{"compound": "NiCo2SiGe", "space_group": "P3m1", "method": "PET-OMat-S (machine-learned potential)", "remark": "without LO-TO splitting", "maximum zone-center phonon frequency (no LO-TO splitting) [cm-1]": 444}
{"compound": "orthorhombic Ga₄AlPAs₄", "space_group": "#44", "method": "PBEsol+D3", "calculated Eg^dir [eV]": 0.922}